* PuTe₂ (P4/nmm), neutral plutonium monovacancy, 24-atom supercell, Te-rich conditions: r2SCAN (remark: doubtful: the cell isn't fully relaxed) formation enthalpy 0.3 eV
* beta-Co, scandium at a substitutional site, substituted fraction x = 1/27: SevenNet-l3i5 (machine-learned potential) substitution energy -0.4 eV
* Ti4CoCu3 (I4mm), neutral Ti-on-Cu antisite (next to 4 Co, 4 Cu and 6 Ti), 32-atom cell, from the pure elements: r2SCAN+rVV10 formation enthalpy 0.8 eV
* antifluorite GeMg₂(110) (Fm-3m), film 9.0 angstroms in thickness: HSE06 E_vac − E_CBM 3.3 eV